Computed values

* monoclinic ordered Sn0.5Ge0.5SSe in Cm, (100) plane strained biaxially by +2%, remaining dimensions unchanged: HSE06+D3 (remark: doubtful) average electron effective mass 0.36 m₀
* cubic InNiPtRu in F-43m: r2SCAN (remark: doubtful) ΔEf 0.03 eV/atom
* MnCo4Al2Ga in Pmmm: r2SCAN+rVV10 (remark: doubtful) DOS within ~0.2 eV of EF 0.333 states/eV per atom, spin polarisation in the vicinity of the Fermi level 46.35 %, highest spin magnetic moment among all atomic sites 3.303 μB
* rhombohedral F3K2LiMoO3 in R3: r2SCAN average electron effective mass 3.24 m₀
* tetragonal HfO4W in I4_1md: mBEEF V/N 11.7 Å3/atom
* YTi2N3 in I4/mmm, on the lattice of YZr2N3: AM05 DOS within ~0.2 eV of EF 0.460 states/eV per atom
* monoclinic Nb3Se5Te in Cm: r2SCAN+D3(BJ) DOS within ~0.2 eV of EF 0.390 states/eV per atom
* Cd6SSeTe4 in P-3m1: vdW-DF2 V/N 29.6 Å3/atom
* trigonal Ge3S4Se4Ti in P3m1, pressure: 1 GPa: r2SCAN+D3(BJ) DOS within ~0.4 eV of EF 0.176 states/eV per atom
* YRuPO in P4/nmm, -0.5% biaxial strain in the (001) plane: r2SCAN relative change in the (001) interplanar spacing 0.554 %
* monoclinic AuO2Sr in C2/m, -1.5% strain along [010], no Poisson relaxation: PBEsol calculated direct band gap 1.733 eV
* thiourea phase I (CH4N2S): r2SCAN+D3(BJ) average electron effective mass 2.14 m₀